Simulation summary

otherwise H-saturated Si(111), reaction Si2H6(g) → SiH3* + SiH3* (dissociative adsorption) at two neighbouring top atoms (bare Si and bare Si), 1.15 nm² cell by rev-vdW-DF2//r2SCAN+rVV10 (remark: not checked against measurements) → adsorption energy before reaction (negative if bound) -0.36 eV, reaction energy ΔE, separated reactants → product -2.82 eV
OH-terminated α-cristobalite SiO$_2$(101), 4.9 single SiOH/nm², reaction O-SiMe3* + ZrCp(NMe2)3 → O-Zr(C5H5)(NMe2)2* + SiMe3(NMe2) (inhibitor's displacement; following O-H* + SiMe3(NMe2) → O-SiMe3* + HNMe2; the grafted Si is bonded to one O of the surface), 1.63 nm² cell by ωB97M-V//r2SCAN+rVV10 (remark: not checked against measurements) → adsorption energy before reaction (negative if bound) -1.21 eV, reaction energy from separated reactants to separated products -0.71 eV, reaction energy at the most stable site found, from separated reactants to separated products -0.85 eV, reaction energy ΔE, separated reactants → adsorbed products (before desorption) 0.03 eV
otherwise hydrogen-terminated Si(001) 2x1 surface, reaction SiH3CH3(g) → SiH2CH3* + H* (dissociative adsorption) at the two atoms of one dimer (bare Ge and bare Ge), 2.36 nm² cell by r2SCAN+rVV10 (remark: not checked against measurements) → adsorption energy before reaction (negative if bound) -0.46 eV, reaction energy ΔE, separated reactants → product -1.88 eV
chlorine-terminated Si(001)-2×1 surface with one phosphorus atom just beneath the reaction site, reaction H(g) + Cl* → HCl(g) (abstraction by a radical) at a surface Si atom, 2.36 nm² cell by r2SCAN+rVV10 (remark: not checked against measurements) → adsorption energy before reaction (negative if bound) -0.07 eV, reaction energy from separated reactants to separated products -1.26 eV, reaction energy ΔE, separated reactants → adsorbed products (before desorption) -1.38 eV, E$_{des}$ of the gaseous product 0.12 eV